{"compound": "methylated amorphous SiO2 (a model of SiOCH), with 2.8 Si-CH3 and 1.4 OH per nm²", "system": "reaction O-H* + Ru(tmm)(CO)3 → O-Ru(CO)3(tmm·H)* (Ru(tmm)(CO)3 = tricarbonyl(trimethylenemethane)ruthenium) at a full inhibitor layer of (dimethylamino)trimethylsilane (bound by SiMe3(NMe2) + H* → SiC3H9* + C2H7N; 0.7 per nm²), 1.45 nm² cell", "method": "optB88-vdW//r2SCAN+rVV10", "remark": "not checked against measurements; one patch of a glass that a learned potential made; the slab may have a lower form", "transition-state energy (relative to the separated reactants) [eV]": 1.01, "activation barrier (from the adsorbed state) [eV]": 1.75, "shift of the transition-state energy by the inhibitor (inhibited less uninhibited surface, each at its best site) [eV]": 0.79, "reaction energy (from the separated reactants to the adsorbed products) [eV]": 0.11}
{"compound": "a-Si₃N₄ with 4.3 NH₂/nm² and 4.3 NH/nm²", "system": "reaction N-H* + Hf(NO3)4 → N-Hf(NO3)3* + HNO3 at a full inhibitor layer of acetic acid (bound by AcOH + NH2* → C2H3O2* + NH3; 4.3 per nm²), supercell area of 1.16 nm²", "method": "r2SCAN+rVV10", "remark": "not checked against measurements; from a constrained structure, not a true saddle; its edge-sharing tetrahedra may be unusually reactive; one patch of a glass that a learned potential made; the slab has a lower form", "transition-state energy (relative to the separated reactants) [eV]": 0.35, "activation barrier (from the adsorbed state) [eV]": 1.70, "shift of the transition-state energy by the inhibitor (inhibited less uninhibited surface, each at its best site) [eV]": 1.13}